- InGaN2 (P3m1), -1% uniaxial strain along [11-20]: PBEsol mean transverse strain ε_trans 0.271 %
- ordered In₀.₅Al₀.₅N (P3m1, No. 156), -1.5% strain applied along the [0001] axis: PBEsol mean transverse strain ε_trans 0.403 %